DFT results

1. Y2Te3 (Fddd): r2SCAN+rVV10 heat of formation -1.7 eV/atom
2. InSb2O4Cl (#123): HSE06 calculated electronic band gap 2.0 eV